First-principles data

formula & space group & case & experiment & functional & remark & result \\
\hline
MgHf$_{2}$Sn & P4/mmm & - & - & OFR2 & - & density of states within about 0.2 eV of the Fermi level 0.724 states/eV per atom; mean Fermi velocity 4.595 10⁵ m/s \\
Cd$_{3}$Be$_{2}$S$_{4}$Se & R3m & - & - & PBEsol & - & elastic Debye temperature 258.8 K \\
MgBi$_{4}$O$_{8}$ & P-1 & +1% biaxial strain in the (001) plane & - & PET-OMAD-S+D3(BJ) (machine-learned potential) & - & volume 14.9 Å³/atom \\
HfZr$_{2}$Ag & P4/mmm & - & - & HSE06 & - & volume 21.6 Å³/atom \\
Ba$_{2}$NI & R-3m & - & - & PET-OMAD-S (machine-learned potential) & - & elastic constant C44 24.26 GPa; Poisson's ratio (Hill average) 0.275; longitudinal speed of sound in a polycrystal 3.347 km/s; transverse speed of sound in a polycrystal 1.864 km/s; elastic Debye temperature 197.3 K \\
ZrMoSe$_{3}$Te & P3m1 & +1% biaxial strain in the (0001) plane & - & HSE03 & - & calculated band gap 0.00 eV \\
Sr$_{5}$MgS$_{6}$ & C2/m & -2.4% uniaxial strain along [010] & - & PET-OMat-S (machine-learned potential) & - & lowest optical phonon at the zone centre (negative if imaginary) 85.45 cm⁻¹ \\
Ti2Cu2Si2AsP & P4mm & - & - & r2SCAN & - & phonon-limited resistivity at 300 K 24.2 μΩ cm \\
2H-WS2 & P63/mmc & -4.5% uniaxial strain along [1-100] & unstrained WS2 (P63/mmc): smallest direct gap = 2.0 eV (300 K, A exciton transition energy, exciton binding not added) & GFN1-xTB (tight binding) & doubtful: it relaxed to a cell whose proportions differ from the given one's by over 8% & calculated smallest direct gap 2.070 eV \\
AlB$_{4}$N$_{5}$ & I-4 & - & - & r2SCAN & - & lowest optical phonon at the zone centre (negative if imaginary) 466.0 cm⁻¹; mean lattice thermal conductivity at 300 K 172.9 W/(m K); lattice thermal conductivity across the c axis at 300 K 173.2 W/(m K); lattice thermal conductivity along the c axis at 300 K 172.2 W/(m K); mean lattice thermal conductivity at 300 K with a single isotope of each element 188.1 W/(m K) \\
TaNi & P4/nmm & -0.75% biaxial strain in the (001) plane & - & PBEsol & - & lowest optical phonon at the zone centre (negative if imaginary) 141.4 cm⁻¹ \\
Hf3Ta5V4 & I4mm & - & - & PET-OMat-S (machine-learned potential) & - & bulk modulus 148 GPa \\
ZrTiClF$_{5}$ & I4mm & - & - & PBEsol & not the ground state & density of states within about 0.4 eV of the Fermi level 0.437 states/eV per atom; spin polarisation near the Fermi level 85.27 %; highest zone-centre vibration of the computed cell 510.4 cm⁻¹; largest spin moment on one atom 1.177 μB \\
Ba$_{2}$TlInSb$_{2}$ & Cm & - & - & PBEsol & - & volume 36.7 Å³/atom \\
Zr$_{3}$RhAl$_{3}$Sn$_{2}$ & P-62m & - & - & PBEsol & without LO-TO splitting & top optical phonon 348 cm-1 \\
ordered AlP$_{0.875}$As$_{0.125}$ & F-43m & - & - & PBEsol & doubtful & static permittivity 10.6 \\
TiPt2Se6 & P-3m1 & at 4 GPa & - & HSE06+D3(BJ) & - & density of states within about 0.2 eV of the Fermi level 0.156 states/eV per atom \\
CdHg2Zn3Se6 & Pmm2 & - & - & HSE06 & - & calculated smallest direct gap 1.181 eV \\
ordered Al$_{0.5}$In$_{0.5}$GaNAs & Pm & - & - & r2SCAN & - & volume 17.3 Å³/atom \\
indium monoarsenide & P6$_{3}$/mmc & - & - & r2SCAN & - & density of states within about 0.4 eV of the Fermi level 0.383 states/eV per atom; highest zone-centre vibration of the computed cell 167.5 cm⁻¹ \\
CdB$_{2}$SiO$_{6}$ & R-3 & - & - & GAM & - & mean electronic relative permittivity 3.293; long-wavelength refractive index (mean over directions) 1.815; birefringence (extraordinary less ordinary index) -0.097 \\
BaCd$_{5}$ & P6/mmm & on the lattice of BaAg5 & - & PBEsol & - & resistivity from phonons at 300 K (in the basal plane) 18.95 μΩ cm; resistivity from phonons at 300 K (along c) 11.43 μΩ cm; electron-phonon coupling constant λ 0.356; electrons' mean free path at 300 K 10.56 nm \\
Pt3Pd & I4/mmm & +3% biaxial strain in the (001) plane, other dimensions held & - & PET-OMAD-S (machine-learned potential) & without LO-TO splitting & top optical phonon 183 cm-1 \\
AlB$_{3}$N$_{4}$ & Pm & -1.5% uniaxial strain along [001] & - & r2SCAN+rVV10 & - & volume 7.4 Å³/atom \\